First-principles data

According to PET-MAD-S 1.6 (machine-learned potential), PtGe3Se3Te (space group P4/mmm) has a volume of 22 Å³/atom. At the PBE level, cobaltous chromate (space group Cmcm, orthorhombic) shows a spin polarisation near the Fermi level of -86.13 % and a largest spin moment on one atom of 2.428 μB.